Computed values

1. MoP (P-6m2), free-standing 1.13 nm thick (11-20) film, 7 atomic layers, with 5.6 N atoms/nm² adsorbed in an ordered layer on the top face: r2SCAN (remark: magnetic here, unlike the bulk, perhaps spuriously) z(N) − z(highest film atom) 0.44 Å, shortest N–P adsorbate–substrate distance 1.75 Å, shortest N–Mo adsorbate–substrate distance 1.99 Å